When the (114) facet of Os4Ta3Mg (I4/mmm, tetragonal) is calculated with DFT-r2SCAN, the electron work function is 4.75 eV.
We ran r2SCAN+rVV10 on Pt3Te2 (R32, rhombohedral) and found that its formation energy is -0.24 eV atom⁻¹.
When Nb5TaC4 (C2/m, monoclinic) is calculated with the RPA on the volume (on r2SCAN's orbitals), the RPA atomic volume is 12.92 Å³/atom.
We ran DFT-r2SCAN on interstitial H (H_{i}) in Pt5Co24 (I-43m, cubic) and found that its H–host binding energy for a single guest atom is -0.23 eV, its partial atomic volume of a single added H atom is 1.7 Å³, its change in total cell magnetisation on addition of one hydrogen atom is -0.31 μB and its decrease in total magnetic moment on adding one H atom is 0.31 μB.
When the (10-10) facet of PbZr2C MAX phase is calculated with DFT-PBEsol, the electron work function is 3.72 eV.
We ran DFT-r2SCAN on the (10-13) facet of Al4Ce3Si6 (P-3m1, trigonal) (remark: on (10−13), next to Ce and Si) and found that its r²SCAN barrier height ΔE‡ for dissociating adsorbed H2 is 0.76 eV, its Ea(H2(g) dissociative adsorption, r2SCAN) is 0.61 eV, its r2SCAN energy of H2 fragments coadsorbed on neighboring sites is 0.23 eV and its r2SCAN transition-state energy for H2 dissociation is 0.61 eV.
When InZnCu14 (P4/mmm, tetragonal) is calculated with DFT-r2SCAN, the bulk elastic modulus is 150 GPa.
When the (113) surface of Be4Te3Se (P-4m2) is calculated with r2SCAN+rVV10, the surface formation energy is 0.71 J m⁻².
When TiCu2S4 (Imma, orthorhombic) is calculated with DFT-r2SCAN, the bulk elastic modulus is 82 GPa.
We ran r2SCAN+rVV10 on Zn3CdTe4 (P-43m, cubic) and found that its calculated density is 5.73 g/cm^3, its formation energy ΔEcp relative to the most competing phases is 11 meV atom⁻¹ and its E_coh is 2.57 eV atom⁻¹.
When the (001) surface of LiNbWO6 (P-421m) is calculated with DFT-r2SCAN, the surface formation energy is 0.30 J m⁻².
We ran DFT-PBEsol on the (11-20) facet of Al3RuSc2 (P63/mmc, hexagonal) and found that its surface formation energy is 1.68 J m⁻².
When the (131) surface of Sc6N5 (C2/m) is calculated with DFT-r2SCAN, the surface formation energy is 1.37 J m⁻².
We ran PBE0 on SrMg2P2O8 (P-3, trigonal) (NM calculation) and found that its calculated minimum direct energy gap is 7.44 eV and its calculated density is 2.90 g/cm^3.
When Ga2Mg2SeS4 (P-3m1, trigonal) is calculated with r2SCAN+rVV10, the volume per atom is 20.6 Å³/atom.
We ran the study of a defect (r2SCAN, against HSE06's band edges) on Pb at the Bi position (Pb_{Bi}) in MoBi2O6 (Pca21, orthorhombic) and found that its energy of formation of the defect with the Fermi energy at the gap centre, in the growth limit that favours it is 0.74 eV.
We ran DFT-HSE06 on Ag2SiP2 (I-42d, tetragonal) and found that its calculated minimum direct energy gap is 0.63 eV.
We ran DFT-r2SCAN on K2Ni2C12O12·2H2O (P21/c, monoclinic) and found that its bulk elastic modulus is 60 GPa.
When half-Heusler LiMgSb (F-43m) is calculated with DFT-r2SCAN, the formation energy is -0.70 eV atom⁻¹.
When Sc6Mg2C (Fm-3m) is calculated with DFT-PBEsol, the calculated density is 2.87 g/cm^3, the formation energy ΔEcp relative to the most competing phases is -3 meV atom⁻¹ and the electronic DOS g(EF) is 1.34 per eV per atom.
We ran DFT-HSE06 on Zn6VO16P3 (P1, triclinic) and found that its calculated minimum direct energy gap is 5.38 eV, its calculated density is 3.73 g/cm^3 and its formation energy ΔEcp relative to the most competing phases is 2 meV atom⁻¹.
When RuScB2 (Pnma, orthorhombic) is calculated with DFT-r2SCAN, the bulk elastic modulus is 217 GPa.
When RuPd15B8 (Cm) is calculated with DFT-r2SCAN, the volume per atom is 12.6 Å³/atom.
We ran DFT-r2SCAN on MgCu6S6 (R-3m, rhombohedral) and found that its calculated density is 4.63 g/cm^3, its formation energy ΔEcp relative to the most competing phases is 31 meV atom⁻¹, its E_coh is 3.76 eV atom⁻¹ and its electronic DOS g(EF) is 0.38 per eV per atom.